{"formula": "LaCoGa3", "sg": "I4mm", "xc": "PET-OMat-S (machine-learned potential)", "remark": "without LO-TO splitting", "highest Γ-point phonon frequency [cm⁻¹]": 256}
{"formula": "BeMn2O3", "sg": "Imm2", "xc": "PBEsol+SOC", "remark": "not the ground state", "total magnetic moment per atom [μB per atom]": 1.67}